Relaxed structures from a DFT study of S substituting for Al at the Σ3 (112)[1-10] symmetric tilt grain boundary in L12 Al3Sc

They can include metastable forms and reference structures, such as a clean host or a free molecule. Learned potentials proposed many of the starting structures, and made any amorphous part.

A slab (179 Al, 1 S and 60 Sc atoms, net moment 0.6 μB), relaxed in r2SCAN with the first 40 atoms held:
240
Lattice="11.5587 7.0782 0 -11.5587 7.0782 0 0 0 37.88" pbc="T T F"
Sc -2.837 4.815 17.928
Sc 2.929 4.818 17.918
Sc -2.837 11.892 17.928
Sc 2.929 11.896 17.918
Al -5.735 4.847 17.97
Al 0.047 4.75 18.023
Al 5.824 4.847 17.97
Al 0.047 11.828 18.023
Al -9.948 7.14 18.99
Al -1.516 7.138 18.99
Al 1.611 7.14 18.99
Al 10.043 7.139 18.99
Al -7.164 7.185 18.992
Al -4.304 7.18 18.992
Al 4.395 7.185 18.992
Al 7.255 7.18 18.992
Sc 0.047 2.251 20.009
Sc 0.047 9.329 20.009
Al -7.126 4.617 20.231
Al -4.346 4.615 20.234
Al 4.433 4.617 20.231
Al 7.213 4.615 20.234
Al -1.445 4.704 20.295
Al 1.534 4.707 20.292
Al -1.445 11.782 20.295
Al 1.534 11.785 20.292
Sc -2.911 2.212 20.728
Sc 2.998 2.212 20.741
Al -5.736 9.197 20.747
Al 5.823 9.198 20.747
Sc -2.911 9.29 20.728
Sc 2.998 9.29 20.741
Al -7.139 6.947 21.748
Al 4.42 6.946 21.748
Al -10.132 7.026 21.709
Al -1.352 7.026 21.714
Al 1.427 7.026 21.709
Al 10.207 7.026 21.714
Al -4.331 6.947 21.751
Al 7.228 6.947 21.751
Al 9.014 7.129 6.478
Al -2.668 7.174 6.535
Al 0.131 0.597 6.579
Al -5.493 7.167 6.688
Al 6.024 7.167 6.705
Al 1.666 2.61 7.116
Al -1.586 2.53 7.191
Al -7.138 9.435 7.218
Al 4.337 9.368 7.213
Al -1.513 9.484 7.213
Al -4.211 9.468 7.27
Al 1.56 9.532 7.29
Al 7.323 9.452 7.256
Sc -0.05 5.083 7.43
Sc -0.052 12.02 7.518
Al -5.765 4.728 7.937
Sc 3.015 4.832 8.031
Al 5.81 4.769 7.979
Sc 3.001 11.857 8.01
Sc -2.96 4.821 8.09
Sc -2.956 11.899 8.1
Al -10.001 7.202 8.788
Al 1.504 7.211 8.79
Al -7.153 7.191 8.902
Al -1.418 7.216 8.939
Al 10.155 7.216 8.916
Al -4.22 7.222 9.031
Al 4.383 7.194 8.957
Al 7.332 7.225 9.026
Sc 0.071 2.51 9.69
Al 2.959 2.456 9.685
Al 2.934 9.524 9.747
Al -2.837 2.466 9.768
Al -2.83 9.539 9.778
Sc 5.824 9.539 9.811
Sc -5.716 9.55 9.832
Sc 0.05 9.567 9.754
Al -1.365 4.873 10.493
Al 1.458 4.885 10.467
Al -1.359 11.956 10.5
Al 1.462 11.956 10.462
Al -7.19 4.834 10.553
Al -4.295 4.835 10.594
Al 4.369 4.84 10.57
Al 7.273 4.843 10.604
Al 0.066 0.145 11.382
Sc -8.617 7.208 11.411
Al -5.736 7.196 11.443
Al 0.053 7.212 11.399
Sc 2.928 7.202 11.441
Al 5.821 7.194 11.444
Sc -2.842 7.193 11.493
Sc 8.729 7.198 11.473
Al 1.49 2.496 12.231
Al -1.379 2.489 12.251
Al 4.38 9.548 12.292
Al 7.273 9.547 12.299
Al -7.182 9.553 12.288
Al -4.285 9.553 12.309
Al -1.39 9.566 12.276
Al 1.489 9.569 12.258
Sc -5.736 4.84 13.083
Al -2.83 4.822 13.087
Al 2.922 4.834 13.069
Sc 5.823 4.844 13.089
Sc 0.048 4.853 13.055
Al -2.829 11.909 13.091
Sc 0.053 11.933 13.054
Al 2.925 11.914 13.062
Al -10.066 7.217 13.926
Al -7.194 7.215 13.931
Al 1.485 7.216 13.938
Al 4.368 7.213 13.935
Al 7.282 7.214 13.947
Al 10.175 7.217 13.941
Al -4.282 7.212 13.951
Al -1.387 7.213 13.953
Sc -2.842 2.479 14.842
Al 0.048 2.479 14.795
Sc 2.935 2.484 14.831
Al -5.737 9.572 14.815
Al 0.047 9.562 14.812
Sc 2.938 9.563 14.837
Al 5.826 9.573 14.816
Sc -2.847 9.557 14.852
Al -7.185 4.871 15.545
Al 1.476 4.85 15.549
Al 4.374 4.868 15.548
Al 1.479 11.933 15.547
Al -1.383 4.846 15.557
Al -4.283 4.864 15.555
Al 7.276 4.868 15.556
Al -1.383 11.931 15.555
Sc -5.735 7.219 16.414
Sc 5.823 7.22 16.413
Sc 0.047 0.118 16.475
Al -8.611 7.218 16.452
Al -2.858 7.215 16.466
Sc 0.046 7.195 16.48
Al 2.947 7.218 16.456
Al 8.702 7.215 16.463
Al 1.544 2.396 17.45
Al -1.449 2.395 17.454
Al -1.45 9.473 17.458
Al 1.543 9.475 17.453
Al -7.157 9.506 17.559
Al -4.311 9.504 17.573
Al 4.402 9.506 17.56
Al 7.249 9.504 17.571
Al -2.856 4.575 22.624
Al 2.943 4.577 22.625
Al -2.856 11.656 22.622
Al 2.944 11.654 22.624
Sc -5.738 4.564 22.656
Sc 0.047 4.619 22.655
Sc 5.819 4.566 22.657
Sc 0.048 11.694 22.654
Al -1.379 2.223 23.287
Al 1.465 2.221 23.291
Al -4.292 9.281 23.345
Al -1.381 9.3 23.286
Al 1.466 9.297 23.292
Al 7.267 9.278 23.35
Al -7.18 9.284 23.354
Al 4.382 9.281 23.357
Sc -8.63 6.975 24.245
Al -5.733 6.969 24.227
Al 0.036 6.985 24.229
Sc 2.927 6.976 24.242
Al 5.826 6.967 24.236
Al 0.038 14.065 24.222
Sc -2.844 6.972 24.251
Sc 8.716 6.972 24.263
Al -7.176 4.61 25.11
Al -4.292 4.61 25.097
Al -1.395 4.615 25.088
Al 1.484 4.62 25.111
Al 4.376 4.614 25.112
Al 7.263 4.613 25.096
Al -1.398 11.691 25.084
Al 1.491 11.692 25.103
Al -2.84 2.236 25.894
Al 2.932 2.25 25.918
Sc 0.039 2.252 25.864
Sc -5.729 9.325 25.869
Al -2.843 9.313 25.891
Sc 0.039 9.334 25.854
Al 2.933 9.32 25.911
Sc 5.833 9.319 25.883
Al -10.107 6.97 26.737
Al -7.142 6.968 26.737
Al 4.403 6.968 26.744
Al -4.294 6.967 26.782
Al -1.391 6.963 26.781
Al 1.438 6.976 26.758
Al 7.265 6.962 26.794
Al 10.162 6.968 26.786
Sc -2.839 4.563 27.53
Sc -2.842 11.656 27.522
Al -5.717 4.583 27.647
Sc 2.939 4.627 27.619
Al 5.847 4.587 27.646
Sc 2.94 11.7 27.602
Al 0.029 4.607 27.653
Al 0.034 11.666 27.656
Al -1.373 2.237 28.447
Al -1.394 9.325 28.406
Al 1.47 9.336 28.435
Al 4.418 9.339 28.437
Al -7.129 9.353 28.443
Al 1.452 2.289 28.452
Al -4.301 9.309 28.454
Al 7.255 9.307 28.455
Al -8.631 7.118 29.011
Al 2.903 7.095 29.036
Al -2.897 6.86 29.231
Al 8.708 6.863 29.32
Sc -5.783 6.955 29.363
Sc 5.783 6.953 29.365
Sc 0.08 14.053 29.352
Sc 0.005 7.005 29.491
Al -7.043 4.488 30.18
Al -1.431 4.513 30.156
Al 1.369 4.529 30.196
Al 4.554 4.475 30.175
Al 7.32 4.52 30.172
Al -4.25 4.55 30.179
Al -1.451 11.684 30.155
Al 1.515 11.689 30.222
Al 0.074 9.662 30.827
Sc -2.831 2.108 30.912
Sc 2.953 2.154 30.932
Al 0.023 2.353 30.926
Sc -2.732 9.103 30.928
Sc 3.003 9.194 30.937
Al -5.67 9.397 30.941
Al 5.875 9.421 30.925
Al 3.038 6.181 31.443
Al -8.433 6.316 31.464
S -0.709 7.926 31.951

A slab (180 Al and 60 Sc atoms), relaxed in r2SCAN with the first 40 atoms held:
240
Lattice="11.5587 7.0782 0 -11.5587 7.0782 0 0 0 37.88" pbc="T T F"
Sc -2.837 4.815 17.928
Sc 2.929 4.818 17.918
Sc -2.837 11.892 17.928
Sc 2.929 11.896 17.918
Al -5.735 4.847 17.97
Al 0.047 4.75 18.023
Al 5.824 4.847 17.97
Al 0.047 11.828 18.023
Al -9.948 7.14 18.99
Al -1.516 7.138 18.99
Al 1.611 7.14 18.99
Al 10.043 7.139 18.99
Al -7.164 7.185 18.992
Al -4.304 7.18 18.992
Al 4.395 7.185 18.992
Al 7.255 7.18 18.992
Sc 0.047 2.251 20.009
Sc 0.047 9.329 20.009
Al -7.126 4.617 20.231
Al -4.346 4.615 20.234
Al 4.433 4.617 20.231
Al 7.213 4.615 20.234
Al -1.445 4.704 20.295
Al 1.534 4.707 20.292
Al -1.445 11.782 20.295
Al 1.534 11.785 20.292
Sc -2.911 2.212 20.728
Sc 2.998 2.212 20.741
Al -5.736 9.197 20.747
Al 5.823 9.198 20.747
Sc -2.911 9.29 20.728
Sc 2.998 9.29 20.741
Al -7.139 6.947 21.748
Al 4.42 6.946 21.748
Al -10.132 7.026 21.709
Al -1.352 7.026 21.714
Al 1.427 7.026 21.709
Al 10.207 7.026 21.714
Al -4.331 6.947 21.751
Al 7.228 6.947 21.751
Al -2.563 7.116 6.482
Al 8.995 7.117 6.482
Al 0.105 0.626 6.585
Al 0.106 7.707 6.586
Al -5.493 7.108 6.698
Al 6.065 7.11 6.698
Al 1.718 2.558 7.127
Al 1.72 9.637 7.125
Al -1.657 2.513 7.183
Al -7.131 9.398 7.236
Al 4.427 9.4 7.235
Al -1.659 9.591 7.182
Al -4.279 9.437 7.28
Al 7.282 9.436 7.281
Sc -0.047 4.973 7.475
Sc -0.047 12.05 7.476
Al -5.761 4.739 7.981
Al 5.798 4.739 7.981
Sc 3.02 4.817 8.021
Sc 3.02 11.897 8.018
Sc -2.984 4.817 8.105
Sc -2.983 11.895 8.105
Al -10.013 7.201 8.794
Al 1.546 7.2 8.795
Al -7.166 7.204 8.935
Al -1.416 7.202 8.916
Al 4.392 7.204 8.935
Al 10.143 7.204 8.916
Al -4.236 7.226 9.043
Al 7.322 7.225 9.043
Sc 0.058 2.498 9.682
Al 2.951 2.454 9.708
Al 2.951 9.533 9.707
Sc 0.058 9.576 9.681
Al -2.844 2.46 9.78
Sc -5.725 9.546 9.845
Al -2.844 9.538 9.78
Sc 5.834 9.546 9.844
Al -1.358 4.869 10.49
Al 1.458 4.876 10.462
Al -1.358 11.947 10.49
Al 1.458 11.955 10.46
Al -7.194 4.841 10.57
Al -4.292 4.839 10.612
Al 4.365 4.841 10.57
Al 7.267 4.839 10.613
Al 0.062 0.139 11.379
Sc -8.629 7.206 11.43
Al 0.062 7.217 11.379
Sc 2.93 7.206 11.429
Al -5.74 7.195 11.454
Sc -2.832 7.193 11.476
Al 5.819 7.195 11.453
Sc 8.727 7.193 11.476
Al 1.485 2.495 12.232
Al 1.485 9.574 12.231
Al -1.378 2.487 12.253
Al -7.184 9.548 12.297
Al -4.282 9.548 12.312
Al 4.374 9.548 12.296
Al 7.276 9.548 12.311
Al -1.378 9.565 12.253
Sc -5.737 4.84 13.09
Al -2.827 4.825 13.088
Al 2.92 4.835 13.066
Sc 5.822 4.84 13.09
Sc 0.05 4.854 13.053
Al -2.827 11.904 13.088
Sc 0.05 11.933 13.052
Al 2.92 11.913 13.066
Al -10.071 7.217 13.93
Al -7.194 7.213 13.937
Al -1.385 7.216 13.943
Al 1.487 7.217 13.929
Al 4.364 7.213 13.937
Al 10.174 7.216 13.943
Al -4.278 7.213 13.951
Al 7.28 7.213 13.951
Sc -2.842 2.479 14.847
Al 0.047 2.48 14.799
Sc 2.936 2.484 14.834
Al -5.735 9.572 14.82
Sc -2.842 9.557 14.847
Al 0.047 9.559 14.798
Sc 2.936 9.562 14.834
Al 5.823 9.572 14.82
Al -7.185 4.869 15.548
Al 1.477 4.853 15.547
Al 4.373 4.87 15.548
Al 1.477 11.931 15.547
Al -1.383 4.849 15.555
Al -4.282 4.866 15.556
Al 7.277 4.866 15.556
Al -1.383 11.927 15.555
Sc -5.735 7.218 16.416
Sc 5.824 7.219 16.415
Sc 0.046 0.117 16.476
Al -8.611 7.218 16.455
Al -2.857 7.215 16.465
Sc 0.046 7.196 16.475
Al 2.947 7.218 16.455
Al 8.702 7.215 16.465
Al -1.449 2.395 17.455
Al 1.544 2.396 17.451
Al -1.449 9.473 17.455
Al 1.544 9.474 17.451
Al -7.156 9.506 17.56
Al -4.309 9.503 17.574
Al 4.402 9.506 17.56
Al 7.25 9.503 17.574
Al -2.857 4.576 22.625
Al 2.944 4.574 22.623
Al -2.857 11.655 22.625
Al 2.944 11.652 22.623
Sc -5.739 4.564 22.656
Sc 0.046 4.616 22.651
Sc 5.82 4.564 22.656
Sc 0.046 11.694 22.651
Al -1.382 2.222 23.289
Al 1.465 2.22 23.291
Al -1.382 9.3 23.288
Al 1.465 9.298 23.291
Al 7.268 9.28 23.35
Al -7.175 9.281 23.356
Al -4.29 9.28 23.35
Al 4.384 9.281 23.356
Sc -8.63 6.974 24.237
Al -5.73 6.966 24.233
Al 0.036 6.985 24.223
Sc 2.929 6.974 24.237
Al 5.829 6.966 24.233
Al 0.036 14.063 24.223
Sc -2.843 6.971 24.262
Sc 8.715 6.972 24.262
Al -7.177 4.611 25.11
Al -4.294 4.611 25.101
Al -1.399 4.612 25.089
Al 1.488 4.613 25.1
Al 4.382 4.611 25.11
Al 7.266 4.611 25.101
Al -1.399 11.69 25.089
Al 1.488 11.691 25.1
Al -2.841 2.235 25.895
Sc 0.035 2.25 25.86
Al 2.933 2.244 25.913
Sc -5.723 9.32 25.879
Al -2.841 9.314 25.895
Sc 0.035 9.328 25.861
Al 2.933 9.322 25.914
Sc 5.836 9.32 25.879
Al -10.11 6.969 26.729
Al -7.14 6.964 26.732
Al 1.448 6.969 26.728
Al 4.419 6.964 26.731
Al -4.29 6.96 26.797
Al -1.398 6.963 26.791
Al 7.269 6.96 26.797
Al 10.161 6.963 26.791
Sc -2.844 4.564 27.54
Sc -2.843 11.642 27.541
Al -5.717 4.587 27.65
Al 0.029 4.588 27.639
Sc 2.933 4.628 27.607
Al 5.842 4.587 27.649
Al 0.029 11.666 27.64
Sc 2.933 11.706 27.607
Al -1.379 2.227 28.45
Al 1.449 2.274 28.439
Al -1.379 9.305 28.45
Al -7.139 9.353 28.441
Al 1.449 9.352 28.44
Al 4.42 9.353 28.442
Al -4.306 9.303 28.455
Al 7.253 9.303 28.455
Al -8.625 7.113 28.992
Al 2.934 7.114 28.991
Al -2.844 6.849 29.329
Al 8.715 6.849 29.329
Sc -5.774 6.955 29.367
Sc 0.089 6.953 29.363
Sc 5.785 6.955 29.366
Sc 0.089 14.031 29.364
Al -7.059 4.492 30.186
Al -4.261 4.542 30.177
Al -1.425 4.543 30.179
Al 1.366 4.493 30.177
Al 4.501 4.491 30.184
Al 7.298 4.542 30.177
Al -1.426 11.621 30.18
Al 1.367 11.572 30.178
Sc -2.84 2.108 30.91
Sc 2.938 2.118 30.922
Al 0.013 2.34 30.922
Sc -2.84 9.186 30.91
Sc 2.938 9.194 30.923
Al -5.701 9.418 30.928
Al 0.013 9.418 30.921
Al 5.858 9.418 30.927
Al -8.632 6.221 31.405
Al 2.927 6.219 31.403

A slab (180 Al and 60 Sc atoms, net moment 0.6 μB), relaxed in r2SCAN with the first 40 atoms held:
240
Lattice="11.5587 7.0782 0 -11.5587 7.0782 0 0 0 37.88" pbc="T T F"
Sc -2.837 4.815 17.928
Sc 2.929 4.818 17.918
Sc -2.837 11.892 17.928
Sc 2.929 11.896 17.918
Al -5.735 4.847 17.97
Al 0.047 4.75 18.023
Al 5.824 4.847 17.97
Al 0.047 11.828 18.023
Al -9.948 7.14 18.99
Al -1.516 7.138 18.99
Al 1.611 7.14 18.99
Al 10.043 7.139 18.99
Al -7.164 7.185 18.992
Al -4.304 7.18 18.992
Al 4.395 7.185 18.992
Al 7.255 7.18 18.992
Sc 0.047 2.251 20.009
Sc 0.047 9.329 20.009
Al -7.126 4.617 20.231
Al -4.346 4.615 20.234
Al 4.433 4.617 20.231
Al 7.213 4.615 20.234
Al -1.445 4.704 20.295
Al 1.534 4.707 20.292
Al -1.445 11.782 20.295
Al 1.534 11.785 20.292
Sc -2.911 2.212 20.728
Sc 2.998 2.212 20.741
Al -5.736 9.197 20.747
Al 5.823 9.198 20.747
Sc -2.911 9.29 20.728
Sc 2.998 9.29 20.741
Al -7.139 6.947 21.748
Al 4.42 6.946 21.748
Al -10.132 7.026 21.709
Al -1.352 7.026 21.714
Al 1.427 7.026 21.709
Al 10.207 7.026 21.714
Al -4.331 6.947 21.751
Al 7.228 6.947 21.751
Al 9.013 7.129 6.478
Al -2.666 7.173 6.535
Al 0.131 0.598 6.58
Al -5.491 7.166 6.687
Al 6.023 7.167 6.706
Al 1.666 2.611 7.114
Al -1.587 2.531 7.191
Al -7.139 9.435 7.218
Al 4.336 9.368 7.213
Al -1.513 9.484 7.213
Al -4.211 9.468 7.271
Al 1.558 9.533 7.29
Al 7.322 9.452 7.256
Sc -0.051 5.085 7.429
Sc -0.053 12.021 7.518
Al -5.765 4.728 7.937
Sc 3.014 4.832 8.032
Al 5.809 4.769 7.979
Sc 3 11.857 8.009
Sc -2.96 4.821 8.09
Sc -2.957 11.899 8.1
Al -10.002 7.202 8.788
Al 1.503 7.211 8.79
Al -7.153 7.191 8.901
Al -1.419 7.217 8.939
Al 10.154 7.217 8.916
Al -4.22 7.222 9.031
Al 4.382 7.193 8.958
Al 7.332 7.226 9.026
Sc 0.071 2.51 9.689
Al 2.958 2.455 9.685
Al 2.934 9.524 9.747
Al -2.838 2.466 9.768
Al -2.83 9.539 9.778
Sc 5.824 9.539 9.811
Sc -5.717 9.55 9.832
Sc 0.049 9.567 9.755
Al -1.365 4.874 10.494
Al 1.458 4.885 10.468
Al -1.36 11.956 10.5
Al 1.461 11.956 10.462
Al -7.191 4.834 10.553
Al -4.295 4.835 10.595
Al 4.369 4.84 10.571
Al 7.272 4.843 10.605
Al 0.066 0.145 11.381
Sc -8.618 7.208 11.411
Al -5.736 7.196 11.443
Al 0.053 7.212 11.399
Sc 2.927 7.202 11.441
Al 5.821 7.194 11.444
Sc -2.842 7.193 11.494
Sc 8.728 7.198 11.473
Al 1.49 2.496 12.231
Al -1.38 2.489 12.251
Al 4.38 9.548 12.292
Al 7.273 9.547 12.3
Al -7.183 9.553 12.288
Al -4.286 9.553 12.309
Al -1.39 9.566 12.276
Al 1.489 9.569 12.258
Sc -5.737 4.84 13.083
Al -2.83 4.822 13.087
Al 2.922 4.834 13.069
Sc 5.823 4.844 13.089
Sc 0.048 4.853 13.056
Al -2.829 11.909 13.091
Sc 0.052 11.933 13.053
Al 2.925 11.914 13.062
Al -10.067 7.217 13.925
Al -7.195 7.215 13.932
Al 1.485 7.216 13.938
Al 4.367 7.213 13.935
Al 7.282 7.214 13.947
Al 10.175 7.217 13.941
Al -4.282 7.212 13.952
Al -1.387 7.213 13.953
Sc -2.842 2.479 14.843
Al 0.048 2.479 14.795
Sc 2.935 2.484 14.832
Al -5.737 9.572 14.815
Al 0.047 9.562 14.811
Sc 2.938 9.563 14.838
Al 5.825 9.573 14.817
Sc -2.847 9.558 14.852
Al -7.185 4.871 15.545
Al 1.476 4.851 15.549
Al 4.374 4.868 15.548
Al 1.479 11.933 15.547
Al -1.383 4.846 15.557
Al -4.284 4.864 15.555
Al 7.276 4.869 15.556
Al -1.384 11.931 15.555
Sc -5.735 7.22 16.414
Sc 5.823 7.22 16.413
Sc 0.047 0.118 16.475
Al -8.611 7.218 16.453
Al -2.858 7.215 16.466
Sc 0.046 7.195 16.48
Al 2.947 7.219 16.457
Al 8.702 7.215 16.463
Al -1.449 2.395 17.454
Al 1.544 2.396 17.451
Al -1.45 9.473 17.459
Al 1.544 9.475 17.453
Al -7.157 9.506 17.56
Al -4.311 9.504 17.575
Al 4.402 9.506 17.56
Al 7.249 9.504 17.571
Al -2.857 4.571 22.627
Al 2.941 4.576 22.623
Al -2.857 11.658 22.623
Al 2.945 11.653 22.623
Sc -5.736 4.564 22.661
Sc 0.042 4.616 22.657
Sc 5.819 4.564 22.655
Sc 0.045 11.694 22.651
Al -1.382 2.221 23.293
Al 1.462 2.22 23.291
Al -4.29 9.283 23.347
Al -1.383 9.303 23.284
Al 1.47 9.3 23.287
Al -7.181 9.283 23.352
Al 4.385 9.28 23.356
Al 7.268 9.28 23.355
Sc -8.629 6.975 24.241
Al -5.736 6.968 24.221
Sc -2.843 6.972 24.242
Al 0.042 6.987 24.212
Sc 2.927 6.975 24.241
Al 5.828 6.967 24.235
Al 0.036 14.063 24.224
Sc 8.715 6.976 24.268
Al -7.179 4.61 25.111
Al -4.292 4.611 25.113
Al -1.402 4.613 25.103
Al 1.486 4.615 25.101
Al 4.379 4.614 25.105
Al 7.265 4.612 25.098
Al -1.401 11.691 25.086
Al 1.489 11.693 25.095
Sc 0.043 9.334 25.848
Al -2.842 2.24 25.918
Sc 0.036 2.249 25.868
Al 2.932 2.239 25.915
Sc -5.734 9.327 25.867
Al -2.843 9.311 25.896
Al 2.932 9.317 25.916
Sc 5.832 9.319 25.887
Al -10.106 6.967 26.735
Al -7.14 6.958 26.74
Al -4.33 6.955 26.745
Al -1.362 6.959 26.739
Al 1.446 6.963 26.737
Al 4.412 6.964 26.738
Al 7.266 6.96 26.799
Al 10.16 6.964 26.792
Sc -2.845 11.658 27.537
Sc -2.845 4.585 27.608
Al 0.046 4.582 27.646
Sc 2.944 4.611 27.598
Al 5.839 4.584 27.643
Al 0.03 11.663 27.634
Sc 2.92 11.69 27.6
Al -5.736 4.581 27.655
Al -7.132 9.327 28.444
Al -4.325 9.332 28.443
Al -1.365 9.333 28.438
Al 1.439 9.326 28.44
Al -1.377 2.202 28.464
Al 1.459 2.254 28.453
Al 4.406 9.332 28.455
Al 7.248 9.278 28.47
Al -8.606 7.081 29.006
Al -2.847 7.057 29
Al 2.911 7.078 29.009
Al 8.714 6.852 29.347
Sc -5.725 6.934 29.418
Sc 0.035 6.932 29.417
Sc 5.776 6.928 29.369
Sc 0.095 14.005 29.363
Al -4.389 4.443 30.157
Al -1.298 4.442 30.16
Al -7.12 4.455 30.183
Al 1.431 4.46 30.176
Al 4.502 4.466 30.181
Al 7.303 4.528 30.186
Al 1.362 11.545 30.173
Al -1.435 11.607 30.187
Sc -2.842 2.115 30.937
Sc 2.968 2.072 30.938
Al 0.054 2.28 30.937
Sc -2.845 9.129 30.917
Sc 2.903 9.15 30.939
Al -5.696 9.417 30.943
Al 0.002 9.417 30.937
Al 5.815 9.358 30.945
Al -8.666 6.202 31.429
Al -2.84 6.168 31.42
Al 2.971 6.204 31.434
